Simulation summary

Crystal & Symmetry & Case & Functional & Remark & Result \\
\hline
Sc$_2$Fe$_2$CSn$_2$ & C2/m, no. 12 & - & r²SCAN+rVV10 & - & net spin moment 0.76 Bohr magnetons per atom \\
ScRh2Si2 & I4/mmm & Pt substituting for Rh, 1 in 10 & SCAN & doubtful: it includes the strain energy of another functional's geometry & substitutional energy -0.05 eV \\
In$_2$Ga$_2$N$_3$As & P3m1, no. 156 & Sn substitutional on As, 1 out of 4 & optPBE-vdW & doubtful & N(E) within ~0.4 eV of E$_F$ 0.116 states/eV per atom \\
BaIrO$_3$ & P6$_3$mc, no. 186 & - & vdW-DF-cx & doubtful: it includes the strain energy of another functional's geometry & E$_f$ -1.92 eV per atom \\
Ni$_3$AgCu$_4$ & Pmm2, no. 25 & - & PBEsol & - & calculated E$_g$ 0.00 eV \\
Co$_2$PtNi$_3$ & C2/m, no. 12 & neutral Pt-on-Co antisite defect (next to 6 Co and 6 Ni), 36-atom simulation cell, with respect to the elemental phases & MACE-MPA-0 (machine-learned potential) & - & formation energy -0.32 eV \\
Ag$_3$Cu & P4/nmm, no. 129 & (001) face, 15.3 Å thick film & r2SCAN & - & N(E) within ~0.2 eV of E$_F$ 0.278 states/eV per atom \\
Nb$_3$Ni$_5$Sb$_5$ & C2, no. 5 & neutral Ni-on-Sb antisite defect (site 2 of 3), periodic cell with 26 atoms & HSE06 & - & calculated energy gap between occupied and unoccupied states 0.000 eV \\
Bi$_2$Sb$_2$Te$_3$ & R$\bar{3}$m, no. 166 & As substitutional on Bi, 1 out of 8 & LDA & doubtful: it includes the strain energy of another functional's geometry & substitutional energy 0.13 eV \\
CdSn$_4$Se$_5$ & I4/m, no. 87 & (100) face, 4.7 Å thick film & r2SCAN & - & surface energy per unit area 0.32 J/m2 \\
Mg$_2$NiCu & Fm$\bar{3}$m, no. 225 & - & PBEsol & without LO-TO splitting & top zone-centre optical mode 305 cm-1 \\
KAcSeTe & R3m, no. 160 & (11$\bar{2}$0) face, 7.0 Å thick film & SG4 & - & VBM depth below vacuum 3.95 eV \\
MgAgP & F$\bar{4}$3m, no. 216 & (110) face, 4.3 Å thick film & r2SCAN & - & CBM depth below vacuum 3.49 eV \\
MgScGa & F-43m & - & LDA & doubtful: it includes the strain energy of another functional's geometry & E$_f$ -0.31 eV per atom \\
Sc$_2$HfPd$_3$Ge$_3$ & Amm2, no. 38 & neutral Ge-on-Sc antisite defect, 36-atom simulation cell, with respect to the elemental phases & r²SCAN+SOC & doubtful: it includes the strain energy of another functional's geometry & formation energy 3.58 eV \\
Mg2C3 & C2/m & - & r2SCAN & - & calculated E$_g$ 1.86 eV \\
La$_2$Sb & P4/nmm, no. 129 & (001) face, 9.0 Å thick film & r²SCAN+SOC & - & vacuum work function 2.03 eV \\
TiCu2Al4 & R3m & (11-20) surface, 7.0 Å film & PBEsol & - & N(E) within ~0.2 eV of E$_F$ 0.595 states/eV per atom \\
Zr$_2$Ti$_3$VN$_8$ & Cm, no. 8 & - & PBEsol & - & V/N 10.0 Å³ per atom \\
Lu$_4$NO$_3$ & Pm$\bar{3}$m, no. 221 & - & PBEsol & - & N(E) within ~0.4 eV of E$_F$ 0.303 states/eV per atom \\
Zn$_8$S$_3$Se$_3$Te$_2$ & P3m1, no. 156 & neutral Se-on-Te antisite defect (site 1 of 2), 48-atom simulation cell, with respect to the elemental phases & PBEsol & - & formation energy -0.81 eV \\
Heusler TiCu$_2$Al & - & Hf substitutional on Cu, 1 out of 16 & WC & - & N(E) within ~0.4 eV of E$_F$ 0.555 states/eV per atom \\
CaNbB$_4$ & P6/mmm, no. 191 & (11$\bar{2}$0) face, 6.2 Å thick film & HSE06 & - & calculated E$_g$ 0.00 eV \\
TiMnCoPt & F$\bar{4}$3m, no. 216 & Nb substitutional on Ti, 1 out of 8 & r2SCAN & doubtful: it includes the strain energy of another functional's geometry & substitutional energy 1.07 eV \\